First-principles data

We ran DD-PBE0 on HSE06 geometries on substitutional Cd in diamond cubic Si [Fd$\bar{3}$m] (charge 0, spin 1, about C3v symmetry, nucleus: Si with 3 Si at 2.33 Å and 1 Cd at 2.47 Å, 4.18 Å from the atom with the most spin) (remark: the ground state is unsure; rough, as it's sensitive to the k-mesh; the isotropic part lacks core polarization) and found that its isotropic hyperfine interaction with the ²⁹Si nucleus is 8.58 MHz and its axial spin-dipolar term b of the ²⁹Si A-tensor (A∥ = a$_{iso}$ + 2b) is 0.80 MHz.